Calculated properties

AuRhS$_2$ (space group C2/m, no. 12) / r2SCAN / density: 8.21 g/cm³ / energy above competing phases: 84 meV/atom / cohesive energy: 4.11 eV/atom
monazite-type LaAsO4 (space group P21/c) / r2SCAN / energy of formation: -2.6 eV per atom [lab value: formation enthalpy = -1556.9 kJ/mol, or -2.6894 eV/atom (298 K)]
MgFeB$_2$ (space group Pnma, no. 62) / a learned potential, Reuss's bound at 300 K, on a structure that the potential relaxed and DFT didn't / Reuss bulk modulus at 300 K by a learned potential: 156.2 GPa
alpha-Bi$_2$O$_2$(SeO$_3$) / HSE06 / energy of formation: -1.1 eV per atom [lab value: formation enthalpy = -959.49 kJ/mol (298.15 K, determinations scatter widely, none recommended, calorimetry)]
HfMo$_3$N$_4$ (space group P$\bar{3}$m1, no. 164) / PBE / net moment: 0.0 μB per atom
SrPbB$_8$O$_{14}$ (space group Pm, no. 6) / r2SCAN / energy of formation: -2.6 eV per atom
V$_3$N$_2$ (space group R$\bar{3}$m, no. 166) / r2SCAN / density: 6.09 g/cm³ / energy above competing phases: 115 meV/atom / cohesive energy: 5.80 eV/atom / states at Fermi level: 0.53 per eV per atom
KBeSb (space group P$\bar{6}$m2, no. 187) / r2SCAN / density: 3.39 g/cm³ / energy above competing phases: 28 meV/atom / cohesive energy: 2.76 eV/atom